formula	space group	system	functional	remark	result
KTlLi3I5	Cm	-	DFT (PBEsol)	-	calculated electronic band gap 3.56 eV
SrCa4CdSe6	C2/m	-	hybrid DFT (HSE06)	-	calculated electronic band gap 2.90 eV
Zr2BC	Amm2	-	hybrid DFT (HSE06)	-	mean atomic volume 12.5 Å³ per atom
NaFe2BiO6	R3	-	SevenNet-0 (machine-learned potential)	doubtful: it relaxed to a cell whose proportions differ from the given one's by over 8%	isotropic shear modulus μ (Hill approximation) 42.82 GPa; E_VRH 113.8 GPa; stiffness matrix element C11 192.3 GPa; stiffness matrix element C12 105.9 GPa; stiffness matrix element C13 68.59 GPa; stiffness matrix element C33 147.7 GPa
double perovskite Sr2AlNbO6	-	-0.8% uniaxial strain along [110]	DFT (r2SCAN)	-	min. optical phonon freq. at Γ (imag. as negative) 28.35 cm⁻¹; average high-frequency dielectric constant 4.238; mean long-wavelength refractive index 2.059
CaPbCdO2Br2	Cm	-	DFT (PBEsol)	-	θD from the mean sound velocity 196.2 K
MgCd3Te3Se	R3m	-	DFT (r2SCAN)	-	ε(0) 9.6
LaBN2	R-3m	-	DFT (PBEsol)	-	CBM effective mass 0.48 m_e
La2CuC	Immm	-	MACE-MPA-0 (machine-learned potential)	-	bulk elastic modulus 44 GPa
PtNi5	P-6m2	-1.5% biaxial strain in the (0001) plane	DFT (PBEsol)	-	mean atomic volume 11.3 Å³ per atom
Ba2Al7Ge	P-4m2	-	hybrid DFT (HSE06)	-	density of states within about 0.2 eV of the Fermi energy 0.176 states/eV per atom
ordered K1.5Li0.5O	Ibam	-	r2SCAN+D3(BJ)	-	orientationally averaged effective hole mass (harmonic average) 4.130 m_e
SbP3S2Se4	Cm	-	DFT (LDA)	-	mean atomic volume 21.0 Å³ per atom
CsFeF6	R-3m	-	rSCAN	-	calculated electronic band gap 2.29 eV
Ag2BiAsO6	C2	+2.4% uniaxial strain along [100]	hybrid DFT (HSE06)	-	mean atomic volume 14.0 Å³ per atom
ZrVNbN3	P3m1	-	HSE12s	doubtful: the run may have ended in a false, metastable or unconverged electronic or spin state	density of states within about 0.2 eV of the Fermi energy 0.341 states/eV per atom
Co3Si	Fm-3m	-	DFT (r2SCAN)	-	net magnetization 1.06 μ_B/atom
BaCaSnBi	Pmmm	-	r2SCAN+SOC	-	density of states within about 0.2 eV of the Fermi energy 0.505 states/eV per atom; avg. Fermi velocity vF 7.160 10⁵ m/s
ZnTlF6	P-1	-	PET-MAD-S 1.6 (machine-learned potential)	doubtful: it includes the strain energy of another functional's geometry	formation energy from the elements -1.92 eV per atom
Ca3AuAl3Si2	P-62m	-	DFT (PBEsol)	-	formation energy from the elements -0.59 eV per atom
HfSSe	P3m1	-1% biaxial strain in the (0001) plane	PET-OMAD-S+D3(BJ) (machine-learned potential)	-	strain energy per atom 1.872 meV/atom; average in-plane stress (tensile positive) -1.436 GPa
NaRhS2	R-3m	-	hybrid DFT (HSE06)	-	calculated electronic band gap 1.58 eV
Hf2TiS2Se4	P3m1	-4.5% biaxial strain in the (0001) plane	rVV10	-	min. optical phonon freq. at Γ (imag. as negative) 20.07 cm⁻¹
LaPt2Cd2	I4/mmm	-	r2SCAN+SOC	-	density of states within about 0.2 eV of the Fermi energy 0.471 states/eV per atom
HCl	P6_3mc	-	DFT (LDA)	-	min. optical phonon freq. at Γ (imag. as negative) -305.4 cm⁻¹
TlSnGaF6	P3	-	rVV10	-	mass per unit volume 5.735 g/cm³; nearest-neighbor distance averaged over all atoms 2.065 Å; a-axis lattice constant 5.785 Å; average nearest-neighbor distance at the 6-coordinate Tl site 2.788 Å
Hf2H4Se3S	Cm	-	r2SCAN+D3(BJ)	-	mean atomic volume 20.6 Å³ per atom
BaMg2Cu2	I4/mmm	-	MACE-MPA-0 (machine-learned potential)	-	mean atomic volume 23.9 Å³ per atom
ScNb2Si	P4/mmm	on the lattice of ScNb2Al	HISS	without LO-TO splitting	ω_max(Γ) 321 cm⁻¹
Hf3S	R-3c	-	rev-vdW-DF2	-	min. optical phonon freq. at Γ (imag. as negative) 58.49 cm⁻¹
P2SSe2	C2/m	-	GW (G0W0 from r2SCAN)	-	calculated electronic band gap 0.74 eV
AuAg4	Immm	-	r2SCAN+SOC	-	density of states within about 0.2 eV of the Fermi energy 0.237 states/eV per atom